First-principles data

Q: What does DFT-HSE06 give for a Ga-on-Si substitution (Ga<sub>Si</sub>) (site 2 of 3) in beta′-Mg<sub>9</sub>Si<sub>5</sub> (site fraction 1/10)?
A: The density of states within about 0.4 eV of the Fermi level is 0.177 states/eV per atom.

Task: estimate the DFT-r2SCAN result for Mn substituting for Mo in beta-MoGe2 (space group I4/mmm) (1 in 9).
Answer: density of states within about 0.4 eV of the Fermi level 0.256 states/eV per atom, spin polarisation near the Fermi level -8.69 %, net spin moment of the cell 2.815 μB and largest spin moment on one atom 3.208 μB

Q: What does vdW-DF3-opt1 give for a (10-10)-oriented film of Na<sub>3</sub>Sr<sub>3</sub>Sb<sub>2</sub>Bi (~14 Å thick, indexed on the ordered crystal's axes)?
A: The electron affinity is 2.64 eV.

Task: estimate the PET-OMAD-S+D3(BJ) (machine-learned potential) result for monoclinic Mg<sub>4</sub>AlGa<sub>3</sub>Te<sub>4</sub>Se<sub>6</sub> (space group #8).
Answer: volume 24.1 Å³/atom

Q: What does DFT-r2SCAN give for the (101) tetragonal Hg<sub>2</sub>SiS<sub>4</sub> surface (space group #121) (t<sub>film</sub> = 15.1 Å)?
A: The ionization energy is 6.44 eV.

Task: estimate the vdW-DF-cx result for hexagonal Pd<sub>3</sub>Ag (space group #194).
Answer: density of states within about 0.2 eV of the Fermi level 1.195 states/eV per atom

Q: What does DFT-r2SCAN give for a Na-on-Y substitution (Na<sub>Y</sub>) in M'-YTaO<sub>4</sub> (space group #13) (site fraction 1/4)?
A: The lattice constant a is 5.106 Å, the lattice constant b is 5.494 Å, the lattice constant c is 5.370 Å, the mean distance from the doped site to its 8 nearest neighbours is 2.506 Å and the change in volume per atom is 1.617 %.

Q: What does PET-OMat-S (machine-learned potential) give for the (11-20) trigonal In<sub>4</sub>N<sub>3</sub>As surface (space group #156) (t<sub>film</sub> = 7.3 Å)?
A: The surface energy is 0.60 J/m2.

Q: What does DFT (LDA) give for a neutral As-on-Sb antisite (site 1 of 4) in In5GaAs2Sb4 (space group Pm) (24-atom cell)?
A: The density of states within about 0.4 eV of the Fermi level is 0.497 states/eV per atom.

Task: estimate the rev-vdW-DF2 result for tetragonal TaW<sub>2</sub>Mo<sub>4</sub> (space group #107).
Answer: density of states within about 0.4 eV of the Fermi level 0.483 states/eV per atom

Q: What does DFT-r2SCAN give for the (10-10) hexagonal ScRhAs surface (space group #189) (t<sub>film</sub> = 22.7 Å)?
A: The density of states within about 0.2 eV of the Fermi level is 0.659 states/eV per atom.

Q: What does DFT-r2SCAN give for Ag4Cd2SnGeS8 (space group Pm)?
A: The volume is 23.8 Å³/atom.

Task: estimate the rSCAN result for a neutral Si vacancy (next to 1 Fe, 6 Mn and 6 Si) in Mn3FeSi4 (space group R3) (32-atom cell).
Answer: density of states within about 0.4 eV of the Fermi level 0.416 states/eV per atom, spin polarisation near the Fermi level -39.95 %, net spin moment of the cell 32.76 μB and largest spin moment on one atom 2.738 μB

Q: What does DFT-PBEsol give for the (001) surface of Au6Sn2Bi (space group C2/c) (14.0 Å film)?
A: The work function is 4.23 eV.

Task: estimate the rVV10 result for a sheet of PtV2Se6 (space group C2/m) (2 layers).
Answer: net magnetic moment 0.24 μB/atom

Task: estimate the DFT-PBEsol result for the (001) monoclinic NaGaAs surface (space group #12) (t<sub>film</sub> = 14.2 Å).
Answer: surface energy 0.23 J/m2

Q: What does HSEsol give for the (010) surface of NaNiO2 (space group P21/c) (13.5 Å film)?
A: The net magnetic moment is 0.25 μB/atom.

Q: What does DFT-r2SCAN give for monoclinic Mg<sub>2</sub>CdHgZn<sub>2</sub>Te<sub>6</sub> (space group #5)?
A: The formation energy is -0.65 eV/atom.

Task: estimate the DFT-PBEsol result for the (11-20) surface of GaAl2B2As5 (space group R3m) (7.5 Å film).
Answer: ionization energy 5.16 eV

Q: What does optB86b-vdW give for the (100) ThSi2-type USi<sub>2</sub> surface (t<sub>film</sub> = 5.8 Å)?
A: The calculated band gap is 0.00 eV.

Q: What does N12 give for the (001) tetragonal Nb<sub>2</sub>Cu surface (space group #129) (t<sub>film</sub> = 9.0 Å)?
A: The work function is 3.28 eV.

Q: What does DFT (LDA) give for a Ni-on-Sn substitution (Ni<sub>Sn</sub>) in chalcopyrite ZnSnP<sub>2</sub> (site fraction 1/10) (remark: doubtful)?
A: The net spin moment of the cell is 0.216 μB and the largest spin moment on one atom is 0.092 μB.

Task: estimate the DFT-PBEsol result for monoclinic Cr<sub>2</sub>MnZnF<sub>8</sub> (space group #12) (remark: not the ground state).
Answer: shear modulus (Hill average) 26.08 GPa, Young's modulus (Hill average) 71.08 GPa, largest spin moment on one atom 4.295 μB, Poisson's ratio (Hill average) 0.363, longitudinal speed of sound in a polycrystal 5.405 km/s and transverse speed of sound in a polycrystal 2.507 km/s

Q: What does DFT-r2SCAN give for hexagonal Hf<sub>6</sub>ZrTi<sub>2</sub> (space group #191)?
A: The formation energy is 0.05 eV/atom.